Simulation summary

Calculations on the ZnTe/Hg0.5625Mg0.4375Se interface on a (001) GaSb substrate with HSE06 + spin-orbit coupling yield a band offset CBM(Hg0.5625Mg0.4375Se) − CBM(ZnTe) of -1.533 eV, a band offset VBM(ZnTe) − VBM(Hg0.5625Mg0.4375Se) of 0.707 eV, a computed band gap Eg of ZnTe of 1.959 eV and a computed band gap Eg of Hg0.5625Mg0.4375Se of 1.133 eV.
Calculations on Ge in place of Si at the interface of SiO2 on Si(001), model with a dimer (1.69×10¹⁴ per cm²) with HSE06 (remark: an idealized interface; this method failed its lab check) yield an interfacial segregation energy (Si bulk reference) of -0.06 eV and a dopant-induced potential step at the SiO2/Si interface (positive when SiO2 bands rise relative to Si) of -0.04 eV.